Calculations on aluminum-site potassium (K_{Al}) in AlN (charge -1, spin 1/2, about Cs symmetry, nucleus: Al with 4 N at 1.86 to 1.89 Å, 1.88 Å from the atom with the most spin, mean of 2 alike) with r2SCAN on HSE06 geometries (remark: the isotropic part lacks core polarization) yield an isotropic hyperfine parameter a for ²⁷Al of -27.0 MHz and a b(²⁷Al) = (A∥ − A_iso)/2 of 0.47 MHz.
Calculations on aluminum-site ruthenium (Ru_{Al}) in α-Al₂O₃ (charge -2, spin 1/2, about C1 symmetry, nucleus: Al with 6 O at 1.75 to 2.02 Å, 3.53 Å from the atom with the most spin) with DD-PBE0 on HSE06 geometries (remark: this charge is never the stable one; the isotropic part lacks core polarization) yield an isotropic hyperfine parameter a for ²⁷Al of 3.58 MHz and a b(²⁷Al) = (A∥ − A_iso)/2 of 0.64 MHz.